First-principles data

According to PBEsol, the barium hafnium oxide Ba4Hf3O10 (I4/mmm) (uniaxially strained by -2% along [001]) (remark: doubtful) has a hole mass (harmonic mean over directions) of 1.455 m_e.

At the rVV10 level, C16H4F6P2O2 (P-1) shows a formation energy of -0.44 eV/atom.

At the PBEsol level, the thallium ytterbium fluoride TlYbF3 (Pm-3m) shows an extinction coefficient at 193 nm of 0.895.

At the OFR2 level, MoCo3 (P-6m2) shows a density of states within about 0.2 eV of the Fermi level of 1.010 states/eV per atom, a mean Fermi velocity of 3.181 10⁵ m/s, a spin polarisation near the Fermi level of -38.82 % and a largest spin moment on one atom of 1.684 μB.

At the B1WC level, SrAsH (R3m) ((0001)-plane biaxial strain: -0.75%) shows a calculated smallest direct gap of 2.459 eV and a median energy of the optical transitions of 5.364 eV.

According to PET-OMat-S (machine-learned potential), Ti5Rh4Al intermetallic (P4/mmm) has a lowest optical phonon at the zone centre (negative if imaginary) of 56.06 cm⁻¹.

At the r²SCAN+rVV10 level, AgFe2SbTe4 (Fmm2) (remark: not the ground state) shows a net magnetic moment of 0.91 μB/atom.

According to PBEsol, CaTiP2O8 (C2/m) has a median energy of the optical transitions of 8.183 eV.